W2Mo2Se7Te in P3m1; DFT (LDA) (remark: doubtful: it includes the strain energy of another functional's geometry); enthalpy of formation -0.60 eV atom⁻¹
monoclinic Al3GaIn2N6 in Cm, under biaxial strain of -2.4% in the (001) plane; DFT-PBE; a 11.85 Å; length of lattice vector b 3.194 Å; length of lattice vector c 7.903 Å; ρ 5.317 g/cc; average nearest-neighbor distance 1.935 Å; minimum distance from Ga to its nearest neighbors 1.953 Å